First-principles data

* TaMoN$_{2}$ (tantalum molybdenum nitride) [#164], (10$\bar{1}$0)-oriented surface, 10.0 Å thick layer: PET-OMAD-S (machine-learned potential) specific surface energy 1.93 J/m²
* ZrTiSi$_{4}$ (zirconium titanium silicide) [#38], Ge-on-Si substitution (site 4 of 4), sublattice concentration 1/20: PBEsol mean density of states in a window of roughly ±0.4 eV centred on E$_{F}$ 0.290 states/eV per atom